Computed values

Formula  Symmetry  System  Functional  Remark  Result
MgZn2In2O6  R3m  +2% biaxial strain in the (11-20) plane  PBEsol  -  volume 13 Å³ per atom
AgIn3As2Se2  P-4m2  -  r2SCAN  doubtful  lattice thermal conductivity along the c axis at 300 K 1.293 W/(m K)
PdPtSn2S8  P-1, triclinic  -  LDA  -  energy of mixing from PdSnS4 and PtSnS4 in the C2/m structure 0.208 meV/atom
B2AsSb  R3m, rhombohedral  +2.4% (0001) biaxial strain, out-of-plane dimension fixed  TM  -  energy relative to the unstrained cell 16.77 meV/atom; mean in-plane stress, positive in tension 6.835 GPa
ScPt2In  P6_3/mmc, hexagonal  -  PBEsol  -  bulk modulus 154 GPa
HfSi3CGe3  R3m  -  PBEsol  -  lowest optical phonon at the zone centre (negative if imaginary) 49.04 cm⁻¹
ordered GaP0.5Sb0.5  Pmc2_1, orthorhombic  -  PET-OMat-S (machine-learned potential)  -  energy of formation -0.2 eV per atom
Zr6Cr3NiIr2  Cmmm, orthorhombic  -  TM  -  theoretical band gap 0.0 eV
TiCuGe  P4/nmm  -  PBEsol  -  theoretical band gap 0.0 eV
TaO  R-3m, rhombohedral  -  TM  -  density of states within about 0.2 eV of the Fermi level 0.428 states/eV per atom; mean Fermi velocity 7.756 10⁵ m/s
Mo2ReS5Te  Cm, monoclinic  -  r2SCAN+D3(BJ)  -  energy of formation -0.7 eV per atom
delta1-MoN  -  applied [11-20]–[0001] shear of +2.4%  PBEsol+DMFT  -  largest lasting moment of a d shell in the paramagnet 0.076 μB; largest instantaneous moment of a d shell 1.697 μB; mass enhancement of the quasiparticles 1.110